First-principles data

Q: What does r2SCAN+rVV10 give for orthorhombic ZnSnSbP in I212121 (at 600 K)?
A: The frequency at which the normalised accumulated lattice thermal conductivity reaches 50% is 40 cm-1 and the frequency at which the normalised accumulated lattice thermal conductivity reaches 90% is 78 cm-1.

Q: What does r2SCAN+rVV10 give for orthorhombic RbErZnTe3 in Cmcm (at 300 K)?
A: The 50% thermal conductivity accumulation frequency at 100 nm grain size is 37 cm-1 and the 90% thermal conductivity accumulation frequency at 100 nm grain size is 88 cm-1.

Task: estimate the r2SCAN result for AgBiS2 in R-3m.
Answer: wavenumber of the highest-lying longitudinal polar phonon 235 cm-1

Q: What does HSE06 with spin–orbit coupling give for CB electrons in monoclinic BaSn2O2(OH)2 in P21/m?
A: The S (300 K, doping 1e+18 cm⁻³) is -522 μV K⁻¹, the S (300 K, doping 1e+19 cm⁻³) is -326 μV K⁻¹, the S (300 K, doping 1e+20 cm⁻³) is -146 μV K⁻¹ and the S (300 K, doping 1e+21 cm⁻³) is -47 μV K⁻¹.